Calculations on a vacant O site (Va_O) in baddeleyite-type hafnia (minimum-energy configuration at every charge state) with HSE (remark: the supercell may bias an open shell's anisotropy; not checked against measurements) yield a lowest principal value of the elastic dipole (positive if it expands the crystal) (charge +1, Fermi level at the valence band top) of -4.3 eV, a middle principal value of the elastic dipole (positive if it expands the crystal) (charge +1, Fermi level at the valence band top) of -1.3 eV and a highest principal value of the elastic dipole (positive if it expands the crystal) (charge +1, Fermi level at the valence band top) of 0.2 eV.
Calculations on F on C's site next to a vacancy of C in 4H-SiC (P63mc) (in its lowest form at each charge) with DD-r2SCAN (remark: not checked against measurements) yield a lowest principal value of the elastic dipole (positive if it expands the crystal) (charge -1, Fermi level at the valence band top) of -3.0 eV, a middle principal value of the elastic dipole (positive if it expands the crystal) (charge -1, Fermi level at the valence band top) of 5.1 eV and a highest principal value of the elastic dipole (positive if it expands the crystal) (charge -1, Fermi level at the valence band top) of 15.8 eV.